HSE06 on r2SCAN geometries predicts that a Zn atom (bonded to 4 O and 1 H; to 4 O without the defect; 1.96 Å from the defect) at interstitial H (charge -1; as H on metal; nearest metals In at 1.8 Å, Zn at 2.0 Å, In at 2.6 Å, Ga at 3.0 Å and Ga at 3.2 Å) in amorphous In-Ga-Zn oxide (In:Ga:Zn = 4:1:1) (remark: such values missed their lab check; a learned potential made the glass; usually not the lowest form at this charge) has a ⁶⁷Zn quadrupole coupling constant (C_Q) of 22.5 MHz.
DD-PBE0 on HSE06 geometries predicts that Mg on Si's site next to interstitial K in alpha-quartz SiO2 (space group P3221) (charge 0, spin 1/2, about C1 symmetry, nucleus: K with 9 O at 2.43 to 3.07 Å and 1 Mg at 2.78 Å, part of the defect, 4.28 Å from the atom with the most spin) (remark: HSE06, which gave the structure, may spread the hole too far; the isotropic part lacks core polarization) has a Fermi contact hyperfine coupling of ³⁹K of 1.50 MHz and an anisotropic ³⁹K hyperfine constant b (A∥ = a + 2b) of 0.62 MHz.
HSE gives an O vacancy holding one H in amorphous In-Sc oxide (In:Sc = 5:1) (mean over sites) (remark: a learned potential made the glass; not checked against measurements; the RPA puts such levels lower in energy; some of its traps are shallow in r2SCAN, and may ionise in a larger cell; leaves out sites that trap nothing; at some sites another trap is over 1 eV lower) a (+/-) CTL below the CBM of -0.83 eV and a trap depth below EC of the (+1/-1) level, after any downhill migration hop in each charge state of -0.96 eV.
optB86b-vdW on r2SCAN geometries gives a La atom occupying a Si lattice site in NbSi₂ (space group P6₂22) (remark: not checked against measurements) a dissolution energy of La with elemental bulk La and Si as reference states of 4.06 eV.
r2SCAN+rVV10//rev-vdW-DF2 predicts that Cu(dmap)2 adsorbed on Al-terminated θ-CuAl2(001) precovered with 21.9 Cu per nm² (1.83 nm² cell, dmap: 1-dimethylamino-2-propoxide) (remark: the same calculation in rev-vdW-DF2 missed its lab check on clean surfaces; the surface itself rearranges; a bond is so stretched that an adsorbate may be little more than its pieces; the layer has a lower arrangement that the search missed; the layer is metastable; the clean surface was searched harder than the layer) has a change in adsorption energy relative to the clean surface (positive = weaker binding) of 0.27 eV.
r²SCAN predicts that a Pt substitutional adjacent to F at an interstitial site in Si (net spin 0 μB at charge +1 and 1 μB at charge 0, in a metastable form at charge 0) (remark: it has rearranged away from the named sites; such values missed their lab check) has a free-to-bound emission linewidth at 0 K (hole capture in charge state 0) of 0.08 eV.
BEEF-vdW on rev-vdW-DF2 geometries gives an ordered monolayer of the alkyne C20H38 (R-C≡CH → RCC* + ½ H2, R = octadecyl) on clean Ir(111) (remark: not checked against measurements; a thicker slab probably binds a little more strongly; a small difference, which magnifies errors) an energy change per molecule added on taking the packing density from 3.93 to 4.49 per nm² (negative if energy is released) of -1.3 eV and an energy change per molecule added on taking the packing density from 4.49 to 5.24 per nm² (negative if energy is released) of -2.8 eV.
PBEsol (partly with r2SCAN force constants) + T-matrix predicts that O on N's site in wurtzite AlN (space group P63mc) (charge -1, O relaxed off the site) (remark: not checked against measurements; the defect's scattering is probably a little low; a charged defect's resonance can depend on the cell's size) has a frequency of the lowest phonon-scattering resonance, sharp or broad, determined from scattering phase shifts of 2.8 THz.
optB88-vdW//rev-vdW-DF2 predicts that Cl transfer to the surface (SiH₂Cl₂* → SiH₂Cl* + Cl*) on the Si-terminated Mo₃Si(110) slab with a preadsorbed Mo layer of 17.7 atoms nm⁻² (1.35 nm² cell) (remark: the same calculation in rev-vdW-DF2 missed its lab check on clean surfaces' barriers; a reactant or product has no intact minimum; it binds differently on the clean surface; further bonds break past the saddle) has a ΔETS relative to the clean surface (gas-phase reference for both) of -0.10 eV.
r2SCAN+rVV10 gives one Br atom on free-standing graphene with a V6 pore whose 6 edge carbons are each capped by one H (at the transition state for passing through) (remark: the spin state depends on the k-mesh) a total magnetic moment of 0.96 Bohr magnetons.
HSE predicts that a Mg atom occupying an In lattice site adjacent to a missing P atom in InP (charge +1, spin 1/2, about C3v symmetry, nucleus: P with 4 In at 2.55 to 2.56 Å, 6.29 Å from the atom with the most spin, mean of 3 alike) (remark: this charge is never the stable one; the isotropic part lacks core polarization) has a ³¹P HFC Axx (principal value of smallest magnitude) of 8.72 MHz, an intermediate-magnitude principal value of the ³¹P hyperfine tensor of 8.89 MHz and a ³¹P principal hyperfine coupling constant (largest in magnitude) of 16.9 MHz.
r2SCAN+rVV10//rev-vdW-DF2 gives the surface dissociation step C₂H₄(ad) → 2 CH₂(ad) on HfN(100), Hf/N termination (remark: not checked against measurements) a surface reaction energy ΔE, each adsorbate in its own cell of 0.55 eV.
LC-ωPBE-D3(BJ)/SMD//B3LYP-D4 gives the oxidation of the Ge–Si bond in the SiGe cluster model Ge(SiH₃)(OH)₂-SiH₃ by HO₂⁻ in water (1 further explicit water, etchant at 1 mol/L, an alternative to the lowest path found, multistep oxidation) (remark: this method missed its lab check; with so few waters the barrier may be far off; ωB97M-V's barriers for Ge and SiGe are far above those from measured etch rates) an effective activation Gibbs energy at 25 °C (maximum rise above the lowest preceding minimum, reactants included) of 30.6 kJ/mol.
ωB97M-V//ωB97X-D3(BJ) gives the gas-phase dissociative ionization e⁻ + Cr(CO)5(PF3) → Cr(CO)5⁺ + PF3 + 2 e⁻ (remark: not checked against measurements; far from the other functionals; the double hybrid and the other functionals disagree; a ground state's spin is unsure) a minimum energy thermochemically required for the reaction at 0 K of 9.10 eV.
LAK on r2SCAN geometries predicts that an O atom (bonded to 3 In and 1 Zn; 3.18 Å from the defect) at an O vacancy with one H 4.2 Å away (charge -1; as H on metal; the missing O was bonded to 2 In and 2 Zn; the metals nearest to the vacant site are In at 1.6 Å, Zn at 2.0 Å, Zn at 2.5 Å, In at 3.1 Å and Zn at 3.3 Å) in amorphous ternary oxide containing indium and zinc in a mole ratio of 1 to 2 (remark: such values missed their lab check; a learned potential made the glass; it may ionize in a larger cell; metals trap two of the electrons, and in HSE06 such forms are almost never as stable as charge +1) has a ¹⁷O quadrupolar coupling constant C_Q of 1.66 MHz.
HSE gives F on O's site next to In on Hf's site in monoclinic HfO2 (space group P21/c) (on the O site with 3 Hf neighbours at a mean 2.08 Å, net spin 1 μB at charge +1 and 0 μB at charge 0) (remark: the host also self-traps holes; from an extrapolated curve; such barriers missed their lab check, and real ones can be far lower) a classical thermal barrier for hole capture from the 1D configuration-coordinate model, starting charge state 0 of 0.13 eV and a nonradiative hole capture barrier in the Marcus approximation, charge state 0 before capture of 0.14 eV.
DFT-LDA gives Al:Hf₀.₅Zr₀.₅O₂ in the antipolar Pbca phase, 6.25 cation% Al, with compensating V_O on 1.56% of O sites (clamped to the polar phase's (001) plane at +1% biaxial strain, in its own lowest orientation, one quasi-random Hf15Zr15Al2O63 cell) (remark: not checked against measurements) a pseudocubic short-axis length of 4.917 angstrom, a bpc (apc ≤ bpc ≤ cpc) of 5.027 angstrom and a max(apc, bpc, cpc) of 5.230 angstrom.
PW6B95-D3(BJ)//ωB97X-D3(BJ) predicts that the gas-phase protolysis WHCp2F + HF → WCp2F2 + H2 (remark: the same calculation in ωB97M-V missed its lab check on transition metals' reaction enthalpies) has a reaction enthalpy ΔHr (298 K) of -34.0 kJ/mol.
r²SCAN gives H-containing C_Si complex near the SiO₂/4H-SiC(11-20) interface (2.3 Å into the 4H-SiC from interface 1) (remark: one site in one model; its depth differs with its charge; the same calculation in HSE06 missed its lab check) a +1/0 CTL referenced to the 4H-SiC VBM of 0.99 eV.
r2SCAN+rVV10 gives the reaction OH(surface) + HCl(g) → Cl(surface) + H2O(g) on GaN(0001) (initially 0.75 ML OH + 0.25 ML H₂O filling the Ga top sites) with 8.6 Cl atoms per nm² in place of OH (1.05 nm² cell) (remark: not checked against measurements; a rebuilt layer, which a real surface needn't reach; the polar slab has an unscreened field; the starting surface has a lower form) an average reaction energy from zero to this coverage of -0.30 eV and an avg. reaction energy, initial coverage 5.7 nm⁻², final coverage as stated of 0.13 eV.
LDA + Landauer transport gives the hcp-Ru Σ7 (0001) twist GB with Mn at the boundary (substituting for Ru, 2.26 solute atoms per nm²) (remark: the same calculation in r2SCAN missed its lab check on pure metals' clean boundaries; the functionals differ widely on the added resistance; what a magnetic solute adds depends strongly on the functional; may not be converged) an increase in resistance-area product over the clean boundary of 0.045 fΩ m², an ASR (area-specific resistance) of 0.667 fΩ m², an electron reflection coefficient R (mean) of 52.9 % and a G/A (Landauer) of 0.7927 ×10¹⁵ S/m².
LAK on r2SCAN geometries predicts that an O atom (bonded to 1 In, 1 Ga and 1 Zn at 1.84 to 2.19 Å) in amorphous 2:3:1 indium-gallium-zinc oxide (defect-free, quenched sample 8) (remark: such values missed their lab check; a learned potential made the glass) has a ¹⁷O quadrupolar coupling constant C_Q of 3.73 MHz.
harmonic transition-state theory on optB88-vdW//rev-vdW-DF2 gives the reaction Co(iPr-amd)2* → Co(CH3CH(CH3)NC(CH3)NC(CH3)CH3)(iPr-amd)* + H* on Co/Si-terminated CoSi(100) precovered with 10.2 H per nm² (1.56 nm² cell, iPr-amd: N,N'-diisopropylacetamidinate) (remark: the same calculation in rev-vdW-DF2 missed its lab check on clean surfaces' barriers; close to its periodic image, so may depend on the cell's size; the barrier may be far too high, as the path may not begin at the reactant's lowest pose; may be too fast, as any rise to the separated fragments isn't counted) a log10 of the forward rate constant in s⁻¹ at 200 °C of 5.2, a log10 of the forward rate constant in s⁻¹ at 300 °C of 6.5 and a log10 of the forward rate constant in s⁻¹ at 400 °C of 7.5.
LAK ΔSCF on r2SCAN geometries predicts that a Hf atom (bonded to 6 O at 2.01 to 2.78 Å, 1 F at 2.14 Å and 1 N at 2.73 Å; bonded to the added F; 2.8 Å into the amorphous HfO2 from the electrode's outer plane) at F on O's site (2.0 Å into the amorphous HfO2 from the electrode's outer plane) in a stack of non-crystalline HfO₂ confined between the (001) faces of two TiN electrodes (remark: atoms' shifts narrowly missed their lab check; one small model of the interface; the stack has a lower, rebuilt form; a final state screened by an electron from the metal, up to 1 eV under the poorly screened one; the oxide's binding energies are probably too high) has a Hf 4f binding energy relative to gas-phase HfF₄ (solid referenced to the Fermi level, gas to the vacuum level) of -7.51 eV.